DFT results

With r2SCAN+rVV10, we obtain for Al substituting for Zn (site 3 of 4) in Cd3Zn4O7 (space group Cm) (1 in 12) a calculated gap between filled and empty levels of 0.000 eV.
With r2SCAN+D3(BJ)-ATM, we obtain for a two-dimensional (2D) nanosheet of MoWS3Se (space group Cm) (2 layers thick) a calculated smallest direct gap of 1.307 eV.
Calculations on the (110) surface of FePd2Cu (space group P4/mmm) (7.7 Å film) with SevenNet-0 (machine-learned potential) yield a surface energy of 1.24 J/m².
With OFR2, we obtain for a neutral silver antisite on the gold site (AgAu) in AlAg7Au3 (space group P3) (33-atom supercell) a density of states within about 0.4 eV of the Fermi level of 0.286 states/eV per atom.
Calculations on Sc5Si2Te2 (110) (space group Cmce) (12.9 Å thin film) with HSE06 yield a work function of 3.85 eV.
With PET-OMat-S (machine-learned potential), we obtain for Mg2Pd3Sn (space group P-3m1) a lowest optical phonon at the zone centre (negative if imaginary) of 75.05 cm⁻¹.
With EAM (force field), we obtain for Pt8Co (110) (space group I4/mmm) (5.8 Å thin film) a surface energy of 2.26 J/m².
With PBEsol, we obtain for MoTaO4 (space group Cmmm) a density of states within about 0.2 eV of the Fermi level of 0.566 states/eV per atom, a shear modulus (Hill average) of 113.5 GPa, a Young's modulus (Hill average) of 298.6 GPa, a Poisson's ratio (Hill average) of 0.315, a longitudinal speed of sound in a polycrystal of 7.087 km/s and a transverse speed of sound in a polycrystal of 3.685 km/s.
Calculations on GaAl5P2As4 (space group C2) with PBEsol yield an energy of formation of -0.23 eV per atom.
With HSE06, we obtain for the (10-10) surface of Y3Bi2S (space group P-3m1) (14.6 Å film) (remark: doubtful: it includes the strain energy of another functional's geometry) a surface energy of 1.16 J/m².
With HSE06, we obtain for Ga3CrTi4 (space group I4/mmm) a density of states within about 0.4 eV of the Fermi level of 0.522 states/eV per atom.
With r2SCAN, we obtain for the (100) surface of Sr2Mn3As2O2 (space group I4/mmm) (5.8 Å film) (remark: doubtful) a surface energy of 1.16 J/m².
With HSE06, we obtain for Bi substituting for Se (site 3 of 3) in Pb4SnS2Se3 (space group R3m) (1 in 12) (remark: doubtful: it includes the strain energy of another functional's geometry) a substitution energy of 2.14 eV.
With r2SCAN, we obtain for ordered CdS0.4Te0.6 (space group Imm2) a volume of 30.9 Å³ per atom.
Calculations on Ga2In2IrSr (001) (space group Pmma) (14.5 Å thin film) with HSE06 yield a calculated band gap of 0.00 eV.
Calculations on N substituting for S in a sheet of NiSeS (25% N) with r2SCAN yield a density of states within about 0.4 eV of the Fermi level of 0.567 states/eV per atom.
Calculations on a neutral Y-on-Mg antisite in Mg2YAg (space group Cmcm) (32-atom cell) with r2SCAN yield a mean outward shift of the defect site's first shell of neighbours of 0.063 Å and a largest shift of a host atom of 0.086 Å.
With PBEsol, we obtain for the (100) surface of MgLaIrGe2 (space group I-4m2) (12.5 Å film) a surface energy of 1.37 J/m².
With r2SCAN+D3(BJ), we obtain for a bismuth atom occupying a tellurium lattice site (BiTe) (site 1 of 3) in TiHf2Se3Te3 (space group P3m1) (site fraction 1/12) a density of states within about 0.4 eV of the Fermi level of 0.269 states/eV per atom.
Calculations on Sn2AgSe3 (010) (space group Immm) (11.4 Å thin film) with PET-OMat-S (machine-learned potential) yield a surface energy of 0.11 J/m².
Calculations on a neutral titanium antisite on the copper site (TiCu) (site 2 of 2) in Al6Cu6Ti (space group C2/m) (26-atom supercell, referenced to the pure elements) with PET-OMat-S (machine-learned potential) yield a defect formation energy of 0.97 eV.
With vdW-DF3-opt2, we obtain for BiGa4In (11-20) (space group P6/mmm) (7.1 Å thin film) a work function of 4.21 eV.
With HSE06, we obtain for AlGa4In (100) (space group C2/m) (10.2 Å thin film) (remark: doubtful: it includes the strain energy of another functional's geometry) a surface energy of 0.53 J/m².
Calculations on a selenium atom occupying a tellurium lattice site (SeTe) (site 1 of 2) in Sc4SiTe3 (space group I4/mmm) (site fraction 1/15) with r2SCAN yield a lattice constant a of 5.743 Å, a lattice constant c of 11.72 Å, a mean distance from the doped site to its 6 nearest neighbours of 2.903 Å and a change in volume per atom of -0.951 %.